First-principles data

With r2SCAN, we obtain for a Bi_Mn× center in Bi2Mn2Ra [I4/mmm] (periodic cell with 25 atoms) a DOS within ~0.4 eV of EF of 0.215 states/eV per atom, a degree of spin polarisation around EF of -43.41 %, a net spin magnetic moment per cell of 4.004 μB and a maximum spin magnetic moment on a single atom of 4.096 μB.

With r2SCAN, we obtain for CaO6Sr3Y2 [Cm] a formation energy of -3.01 eV per atom.